First-principles data

HSE06 run on 4H-silicon carbide, P–Ti complex (P(C)–Ti(Si)), 4H polytype, charge 0, spin 1/2, on the quasi-cubic site of C and the quasi-cubic site of Si, about Cs symmetry, nucleus: Si with 3 C at 1.86 to 1.87 Å and 1 P at 2.15 Å, 3.76 Å from the atom with the most spin, mean of 2 alike (remark: not fully relaxed; the isotropic part lacks core polarization) finished: principal ²⁹Si hyperfine value (smallest in size) = -19.2 MHz, principal ²⁹Si hyperfine value (middle in size) = -19.3 MHz, principal ²⁹Si hyperfine value (largest in size) = -23.6 MHz
DD-PBE0 on HSE06 geometries run on wurtzite gallium nitride (P63mc, no. 186), In–Mg complex (In(Ga)–Mg(Ga)), charge 0, spin 1/2, about C1 symmetry, nucleus: Mg with 4 N at 2.03 to 2.05 Å, part of the defect, 2.05 Å from the atom with the most spin (remark: may not be the lowest state of this charge; the cell is far too small for this state; sensitive to the k-mesh; the isotropic part lacks core polarization) finished: isotropic ²⁵Mg hyperfine coupling a = 2.33 MHz, axial ²⁵Mg hyperfine coupling b (A∥ = a + 2b) = -0.21 MHz
r2SCAN run on a-InGaZnO (In:Ga:Zn = 3:2:1), O atom (bonded to 1 Ga and 2 Zn; 3.09 Å from the defect) at an O vacancy (charge +2; the missing O was bonded to 3 In and 1 Zn; nearest metals In at 2.3 Å, In at 2.3 Å, Zn at 2.5 Å, In at 2.5 Å and Ga at 3.4 Å) (remark: not checked against measurements; a learned potential made the glass; includes a lasting rearrangement of the glass; without the cell's charged background, about 0.2 eV higher per unit of positive charge; with the core hole its sign may differ) finished: initial-state O 1s binding-energy shift (relative to its element's mean in the defect-free film) = 0.06 eV, initial-state O 1s binding-energy shift (relative to the same atom without the defect) = 0.26 eV
HSE06 + one-dimensional multiphonon theory run on diamond cubic silicon, Se–Zn complex (Se(Si)–Zn(Si)), net magnetization 1 μB (q = +1), 0 μB (q = 0) (remark: from an extrapolated curve; such values missed their lab check badly, and real capture can be far faster) finished: direct multiphonon capture cross-section at 300 K (hole capture at charge 0) = 1.5e-14 cm², direct multiphonon capture cross-section at 150 K (hole capture at charge 0) = 2e-14 cm², direct multiphonon capture cross-section at 450 K (hole capture at charge 0) = 1.2e-14 cm², direct multiphonon capture coefficient at 300 K (hole capture at charge 0) = 2.3e-07 cm³/s, activation energy of the capture cross-section near 300 K (hole capture at charge 0) = -0.01 eV
HSE06 on r2SCAN geometries run on amorphous indium gallium oxide with an atomic In:Ga ratio of 3:1, In atom (bonded to 6 O; 3.94 Å from the defect) at two interstitial H from a split H2 (charge 0; as one H on metal and a hydroxyl; the metals nearest to either H are In at 1.9 Å, In at 2.4 Å, Ga at 2.4 Å, In at 2.5 Å and In at 2.9 Å) (remark: such values missed their lab check, which had only other elements; a learned potential made the glass) finished: quadrupole coupling C_Q of ¹¹⁵In = 215 MHz
r2SCAN+rVV10 run on perovskite KTaO3:Nb (6 Nb_Ta per 8 f.u.), SG Cm, 1 SQS, stress = 0, pseudocubic a ≤ b ≤ c (remark: this method missed its lab check; the cell is polar, so this may be a frozen ferroelectric's response; one mode may be slightly unstable; the soft mode is very sensitive to the pseudopotentials) finished: soft-mode frequency along a = 160 cm-1, soft-mode frequency along b = 160 cm-1, soft-mode frequency along c = 75 cm-1, soft-mode share of the ionic permittivity along a = 0.32, soft-mode share of the ionic permittivity along b = 0.32, soft-mode share of the ionic permittivity along c = 0.20
r2SCAN run on cobalt monosilicide (P213, no. 198), B20 structure, relaxed tension in the [100] direction finished: volume change (at 15% tensile strain) = 7.8 %, volume change (at 17.5% tensile strain) = 9.2 %, volume change (at 20% tensile strain) = 10.6 %, volume change (at 22.5% tensile strain) = 12.0 %, volume change (at 25% tensile strain) = 13.3 %, volume change (at 27.5% tensile strain) = 14.6 %
r2SCAN run on tantalum hemicarbide (P-3m1, no. 164), interstitial F diffusion (remark: not checked against measurements) finished: migration barrier for diffusion in three dimensions (without zero-point energy) = 5.26 eV, migration barrier for diffusion in three dimensions (with zero-point energy) = 5.25 eV
RPBE on r2SCAN geometries run on hafnium carbide (Fm-3m, no. 225), vacancy-assisted Ru migration, substitutional on the Hf site, paired with a Hf vacancy, chemical potentials limited by the elemental phases or spontaneous vacancy formation, competing compounds neglected (remark: the same calculation in r2SCAN missed its lab check; a lower path may be missing; diffusion in real samples may be far faster) finished: activation energy of diffusion with equilibrium vacancies (Hf-rich) = 10.52 eV, activation energy of diffusion with equilibrium vacancies (C-rich) = 9.40 eV
HSE06 run on o-hafnium oxide (Pca21, no. 29), C–Sc complex (C(O)–Sc(Hf)), charge 0, spin 1/2, on the O site with 3 Hf at a mean 2.10 Å, about C1 symmetry, nucleus: Hf with 7 O at 2.03 to 2.25 Å, 4.64 Å from the atom with the most spin (remark: this charge is never the stable one; the electron may be partly the host's own) finished: net spin on the atom (in its Voronoi cell) = 0.003 electrons, net d spin on the atom (in its PAW sphere) = 0.003 electrons
optB88-vdW//rev-vdW-DF2 run on reaction Ru(CH2CHCHCH2)(PhEt)* → Ru(cyclo[C(CH2CH2)CHCHCHCHCH])(CH2CHCHCH2)* + H* on Ru(10-15) precovered with 1.2 PhEt per nm², 1.69 nm² cell, PhEt: ethylbenzene (remark: the same calculation in rev-vdW-DF2 missed its lab check on clean surfaces' barriers; the barrier may be too high, as the path starts above the reactants' lowest state; it binds differently on the clean surface) finished: energy of the transition state less that on the clean surface, both relative to the gas = -0.23 eV
r2SCAN on HSE06 geometries run on α-quartz silica (P3221, no. 154), Ge–Cu complex (Ge(Si)–Cu(i)), charge 0, spin 1/2, about C1 symmetry, nucleus: Si with 4 O at 1.61 to 1.62 Å, 2.78 Å from the atom with the most spin (remark: this charge is never the stable one; the isotropic part lacks core polarization) finished: isotropic ²⁹Si hyperfine coupling a = -3.88 MHz, axial ²⁹Si hyperfine coupling b (A∥ = a + 2b) = -1.81 MHz